First-principles data

- Lu4Pd5In in P4/mmm, on the lattice of Sc4Pd5In: BLYP density of states within about 0.2 eV of the Fermi level 0.532 states/eV per atom
- SrTiSb2 in No. 166: MVS density of states within about 0.2 eV of the Fermi level 0.302 states/eV per atom, mean Fermi velocity 4.073 10⁵ m/s